Calculated properties

Nb4B2SnTe (space group P-6m2) by PBEsol → formation enthalpy -0.51 eV atom⁻¹
CuInMgTi (space group No. 99) by LDA → mean density of states in a window of roughly ±0.2 eV centred on EF 0.808 states/eV per atom, average Fermi velocity 2.683 10⁵ m/s